According to HSE06 on r²SCAN geometries, the intrinsic stacking fault on (111) in CdTe (space group F-43m) (under 3% compressive strain along the plane's normal, counting the work against that constant stress) has a change in electron potential energy across the fault in the direction of the cation face of 0.021 eV. At the rev-vdW-DF2//r²SCAN+rVV10 level, the reaction Mo(C6H6)2 → C12H11Mo* + H* (by C-H scission) on bare C54-TiSi2(001) (1.57 nm² cell) (remark: r2SCAN+rVV10 missed its lab check on barriers; a structure isn't fully relaxed; the saddle may be that of another motion; the slab has a lower form) shows a transition-state level, with the zero of energy at the separated reactants of 0.59 eV. According to r²SCAN+rVV10 with PBEsol's Born charges and ε∞, rutile-phase TiO2 containing 2 La in place of Ti and 1 vacant O site per 8 formula units (MoO2-clamped (101) epitaxial film, most stable arrangement identified, space group P1, ideal rutile axis convention, fixed-strain monodomain values at 0 K) (remark: this method missed its lab check; the rutile cell is probably only metastable; the rutile cell is partly reconstructed; for one orientation of the dopants; undoped rutile TiO2 comes out much too soft) has a minimum eigenvalue of the total (electronic + ionic) dielectric tensor of 14.7, a median eigenvalue of the static permittivity tensor εs of 23.7 and a largest eigenvalue of the static dielectric tensor of 31.1. According to r²SCAN ΔSCF, the Va(O)–N(O) pair in IGZO (space group #10) (Ga and Zn ordered in rows, charge -1, on the O site with 2 Ga at 1.88 to 2.15 Å and 2 Zn at 1.97 Å and the O site with 2 Ga at 1.90 Å and 2 Zn at 1.99 to 2.34 Å, atom: N with 2 Ga at 1.86 to 1.90 Å and 2 Zn at 1.95 to 2.03 Å, part of the defect) (remark: such values missed their lab check) has a N 1s binding energy minus that of nitrogen substituting for oxygen in charge state -1 of 0.32 eV, a N 1s initial-state CLS vs. N_O (q = -1) of 0.44 eV and a core-hole screening contribution to the N 1s binding-energy shift with respect to substitutional N_O with charge -1 of -0.12 eV. At the PBEsol on r²SCAN+rVV10 geometries level, a free-standing (111) film of 5 cation layers cut from monoclinic (P21/c) HfO2 (with 1 NH3 taken up on each face per 49 Å² cell) (remark: not checked against measurements; sensitive to the arrangement of H) shows an abs(E_vac(top face) − E_vac(bottom face)) of 0.00 eV. At the HSE06 + transition-state theory with a kT/h prefactor level, dangling bond on a silicon atom with two nitrogen and one oxygen nearest neighbors, in the vicinity of the Si4O5N2/Si(001) interface (1.9 Å into the amorphous Si4O5N2 from interface 1, total charge 0, reaction: Si• + HF → Si-F + H) (remark: one path at one site in one model; the bonds that change differ from those named; the released atom ends up bonded, not free; may include a change elsewhere in the stack; not checked against measurements) shows a log10 kf (kf in s⁻¹, ZPE-corrected) at 125 °C of 1.1 and a log10 kf (kf in s⁻¹, ZPE-corrected) at 400 °C of 6.2. According to PBEsol, the band of the N-C stretch of CH3 bonded to N (the 3rd highest in wavenumber of 3 such; 2 modes per cell) at the reacting site after the step N-H* + Hf(NEtMe)4 → N-Hf(NEtMe)3* + HNEtMe on AlN(10-10), with one NH2 on each top Al and one H on each top N (0.9 nm² cell) (remark: the product may have lower forms) has a mean bond distance of the stretching bonds of 1.454 Å. According to ωB97M-V/SMD//B3LYP-D4, the aqueous cleavage of the Si-O bond of Si(OPO(OH)2)(OSiH3)2-OSiH3 (a cluster model of SiO2) by water (helped by H3PO4) (3 extra explicit H2O, [etchant] = 1 M, associative pathway) (remark: this method missed its lab check; the change with temperature is unreliable) has an activation free energy at 80 °C (largest rise from the reactants or any earlier minimum) of 56.2 kJ/mol, a lg(k/s⁻¹) per bond from Eyring theory at 80 °C and c(etchant) = 1 mol/L of 4.6, an activation free energy at 160 °C (largest rise from the reactants or any earlier minimum) of 76.0 kJ/mol and a lg(k/s⁻¹) per bond from Eyring theory at 160 °C and c(etchant) = 1 mol/L of 3.8. At the B2GP-PLYP-D3(BJ)//ωB97X-D3(BJ) level, the reaction CF3CHFCF3(g) + e⁻ → CF3CHF⁻(g) + CF3(g) (parent molecule: 1,1,1,2,3,3,3-heptafluoropropane) (remark: not checked against measurements) shows a reaction threshold energy from thermochemistry at 0 K of 2.43 eV. At the HSE06 level, wurtzite Ga0.75Sc0.25N alloyed with B at 12.5% of the cation sites (zero pressure, one Ga30Sc12B6N48 SQS) (remark: not checked against measurements) shows an a-axis lattice parameter of 3.238 Å and a c lattice parameter of 5.023 Å. According to ωB97M-V/SMD//B3LYP-D4 with 12 explicit outer waters, the dissociation of [Cu(NH3)2(H2O)4]²⁺ into [Cu(NH3)2(OH)(H2O)2]⁺, H2O and H⁺ in water (remark: this method missed its lab check; the method's mean absolute error on like measurements is 1.6 log units) has a pKa value at 25 °C of 7.8 and a ΔrG° at 25 °C of 44.6 kJ/mol. At the PBEsol level, pseudomorphic Ni on Ir(110) (remark: the same calculation in r2SCAN+rVV10 missed its lab check on wetting; two layers have merged into one denser, buckled layer) shows a differential formation energy per atom of monolayer 3 (reference: unstrained bulk metal) of 0.08 eV. At the r²SCAN+rVV10 level, a free-standing β-Ga2O3 (100) slab (C2/m phase) with 2 cation layers (indexing cell: 12.2 × 3.0 × 5.8 Å, adsorbates: none) (remark: not checked against measurements) shows a mean interplanar spacing of cation planes 1 and 2 over both film surfaces, indexed from each surface inwards of 2.961 Å. According to HSE06, the Va(Si)–Va(O) pair in α-quartz silica (charge +1, spin 1/2, about C1 symmetry, nucleus: O with 1 O at 1.32 Å and 1 Si at 1.89 Å, 1.32 Å from the atom with the most spin) (remark: this charge is never the stable one) has a net p-electron spin within the atom's projector augmented-wave sphere of 0.358 electrons. At the PBEsol level, wurtzite ZnO with Li on 4.17% of the cation sites and In on 4.17% of the cation sites (stress-free, one quasi-random Zn44Li2In2O48 cell, single domain) (remark: not checked against measurements) shows a 33 component of the piezoelectric stress tensor e of 1.31 C/m2, a 31 component of the piezoelectric stress tensor e of -0.66 C/m2, a 15 component of the piezoelectric stress tensor e of -0.50 C/m2 and an e31,f piezoelectric coefficient of a substrate-clamped film of -1.33 C/m2. At the r²SCAN+rVV10 level, the polar Pca2₁ phase of HfO2 with 3.12 cat.% Ba and compensating vacancies on 1.56% of O sites ((111) epitaxial film, biaxial strain of +3%, alloy modelled by one Hf31BaO63 SQS, spatially uniform switching where the spacer layers turn polar and the polar layers turn into spacers) (remark: not checked against measurements) shows a transition-state energy for polarization switching, relative to the initial polar state of 48.7 meV per formula unit, an E_reversed − E_initial (dopants fixed in place) of 12.9 meV per formula unit, a switched charge density along c divided by two (Ps) of 40.9 μC cm⁻² and a spontaneous polarization along the film normal of 23.0 μC cm⁻². At the RPBE on rescaled r²SCAN geometries level, a suspended (0001)-oriented film, 1.75 nm in thickness, of molybdenum phosphide (space group #187) (11 atomic layers thick, Mo-terminated top and bottom, top side covered with 5.5 ordered O adatoms per nm², current in the [11-20] direction at 300 K) (remark: not checked against measurements) shows a width-normalized ballistic conductance of 11.8 G₀/nm, a Sharvin conductance per unit cross section GSh/A of 0.518 ×10¹⁵ S/m², a bulk-normalized ballistic conductance per area of 0.858, a ratio of electrical conductivity to that of the bulk for a common constant relaxation time of 0.544 and a ballistic conductance ratio G/G_clean (same crystallographic direction) of 0.870. At the r²SCAN+rVV10 level, the polar Pca2₁ phase of ZrO2 with 6.25 cat.% Y and compensating vacancies on 1.56% of O sites (ε = -2% (biaxial), (111) film, Zr30Y2O63 SQS supercell, uniform P reversal, oxygen moving across the cation planes via a Pbcm structure) (remark: this method missed its lab check; real films switch at far lower fields) shows an intrinsic coercive field from the maximum slope of the switching path, forward of 13.8 MV/cm and an ideal coercive field from the steepest point of the switching energy profile, backward of 12.6 MV/cm. At the CCSD(T)//ωB97X-D3(BJ) level, the gas-phase dissociative ionization e⁻ + Zn(iPr) → Zn + iPr⁺ + 2 e⁻ (remark: not checked against measurements) shows a reaction threshold energy from thermochemistry at 0 K of 7.83 eV. According to r²SCAN+rVV10//rev-vdW-DF2, SiF3CH3* dissociation to CH3* + SiF3* on NbSi2(10-12)-Si (remark: not checked against measurements) has a ΔrE for separately adsorbed species of -0.39 eV. According to HSE06 ΔSCF on r²SCAN+rVV10 geometries, a surface Ge atom (bonded to 3 Ge, and to Mo of the adsorbate; level with the adsorbate-free surface's top heavy atom) beside the adsorbed product of the step Ge-H* + MoO2Cl2 → Ge-MoO2Cl* + HCl on Ge(100)-(2×1) with two H atoms per dimer, one at each end (0.78 nm⁻² coverage) (remark: its lab check passed, but had no case like this; a 3p hole stands in for the 3d one; the product may have lower forms) has a BE(Ge 3d5/2) relative to E_vac of the surface prior to adsorption (single-line experimental calibration) of 33.72 eV and a Ge 3d5/2 core-level shift with respect to the substrate line of 0.02 eV. At the HISS level, interstitial H near the interface of Si3N4 on Si(001) (1.3 Å into the amorphous Si3N4 from interface 2, bonded to 1 N at charge +1, bonded to 1 Si at charge -1) (remark: one site in one model; one charge is only metastable; a lower state of another sort isn't counted; the defect moves or rebonds away from this site; the same calculation in HSE06 missed its lab check) shows a Fermi energy relative to the Si VBM at which charge states +1 and 0 are equally stable of 3.02 eV. At the ωB97M-V/SMD//B3LYP-D4 level, the aqueous cleavage of the Ge-O bond of Ge(GeH3)3-OGeH3 (a cluster model of germanium's native oxide) by water (3 further explicit waters, in pure water, direct path with no adduct) (remark: this method missed its lab check) shows a Gibbs free energy of the reactant complex relative to the separated reactants at 25 °C of 9.2 kJ/mol, a Gibbs free energy of the transition state (Ge–O formation, Ge–O cleavage and 4 H transfers) relative to the separated reactants at 25 °C of 100.4 kJ/mol and a G(product complex) − G(separated reactants) at 25 °C of 21.2 kJ/mol. According to PBEsol, the polar Pca2₁ phase of ZrO2 with 6.25 cat.% Sc and compensating vacancies on 1.56% of O sites ((001)-oriented film at -2% biaxial strain, single Zr30Sc2O63 special quasirandom structure, lowest unconstrained polarization-switching path found for 32 formula units) (remark: not checked against measurements; the path passes a structure below both polar states) has a transition-state energy for polarization switching, relative to the initial polar state of 24.5 meV per formula unit.